{"formula": "AlGa3B4N4P4", "sg": "P-6m2", "case": "+3% biaxial strain parallel to (0001), zero out-of-plane strain", "xc": "optB88-vdW", "remark": "doubtful", "hole effective mass (harmonic mean over directions) [m_e]": 1.185}
{"formula": "ordered Mg0.5Zn0.5Se", "sg": "P3m1", "case": "+1% axial strain in the [1-100] direction", "xc": "r2SCAN", "lowest Γ-point phonon frequency excluding acoustic modes (imaginary reported as negative) [cm⁻¹]": 55.88}
{"formula": "LaYAl2O6", "sg": "R32", "case": "-0.5% axial strain in the [0001] direction", "xc": "PBE", "average strain perpendicular to the loading direction [%]": 0.090}
{"formula": "SnSe2", "case": "sheet, +2% biaxial strain in its plane", "xc": "SevenNet-0 (machine-learned potential)", "E_strain [meV/atom]": 5.669, "avg. in-plane σ2D (tension > 0) [N/m]": 1.002}
{"formula": "Lu2AgTl", "sg": "Fm-3m", "xc": "PET-MAD-S 1.6 (machine-learned potential)", "lowest Γ-point phonon frequency excluding acoustic modes (imaginary reported as negative) [cm⁻¹]": 73.43}
{"formula": "iron selenide", "sg": "P63/mmc", "xc": "rev-vdW-DF2", "computed VBM–CBM gap [eV]": 0.00}
{"formula": "MgCd2Zn2Te5", "sg": "Imm2", "case": "-1% equibiaxial strain in (001)", "xc": "LDA", "computed minimum direct energy gap [eV]": 1.062}
{"formula": "FeCoNi2B4", "sg": "Pmm2", "case": "ordering with Pmm2 symmetry, 60% of pairs unlike", "xc": "LDA (VWN)", "computed VBM–CBM gap [eV]": 0.00}